Calculated properties

According to PBEsol, ZrTi$_2$N$_3$(10$\bar{1}$0) surface (P$\bar{3}$m1) (thickness t = 10.6 Å) has a surface energy per unit area of 2.90 J m-2.